Crystal; Space group; Functional; Remark; UWB4–LaWB4 mixing energy (Cmmm endmembers as reference) [meV atom⁻¹]
LaUW2B8; Amm2; MS0; doubtful: it includes the strain energy of another functional's geometry; 27.72